Simulation summary

NbVO4 (P2/c)
functional: r2SCAN+U
elastic constant C44: 78.9 GPa
elastic constant C55: 112 GPa
elastic constant C66: 66.9 GPa
elastic constant C15: -2.0 GPa
elastic constant C25: -13.9 GPa
elastic constant C35: -37.3 GPa